Simulation summary

When Zr2GaN in R3m is calculated with MACE-MPA-0 (machine-learned potential), the modulus of rigidity (Hill average) is 73.34 GPa, the VRH Young's modulus is 188.3 GPa, the C11 is 241.4 GPa, the C12 is 99.77 GPa, the C13 is 101.7 GPa and the C33 is 218.2 GPa.
When ScSnIO6 in P312 is calculated with PBEsol, the formation energy per atom is -1.49 eV/atom.